Computed values

| compound | symmetry | system | method | bond length O-La (at the defect) [Å] |
|---|---|---|---|---|
| cubic CaF$_{2}$ | Fm-3m, cubic | substitutional oxygen on the fluorine site next to substitutional lanthanum on the calcium site, 0 charge state, C_3v configuration | PBEsol at r²SCAN's lattice | 2.181 |